According to PET-OMat-S (machine-learned potential), SrPd₄Si₄ (I4/m) has a formation energy of -0.66 eV/atom.